DFT results

a Si dangling bond (backed by two N and one O) near the interface of SiO2 on Si3N4, 0.7 Å into the amorphous Si3N4 from interface 2, total charge +1, reaction: Si-H → bare Si + H on a nearby anion / r2SCAN meta-GGA (remark: one path at one site in one model; the reactants have a lower arrangement; not checked against measurements) / energy of the initial state relative to the neutral passivated site alone and a hole at the valence edge of amorphous Si3N4 0.44 eV